DFT results

| Crystal | Symmetry | Case | Theory | DOS within ~0.4 eV of EF [states/eV per atom] |
|---|---|---|---|---|
| FeZn2Al6 | P31m | - | HSE06 hybrid DFT | 0.304 |
| BaCd2 | Imma | Sr substituting for Ba, 1 in 8 | HSEsol | 0.633 |
| Ni4AuZn3 | Pmma | neutral Ni-on-Zn antisite (site 3 of 3), 32-atom cell | OFR2 | 0.786 |
| Hf4ZrC2N3 | I4mm | neutral N vacancy (site 3 of 3), 50-atom cell | r2SCAN meta-GGA | 0.240 |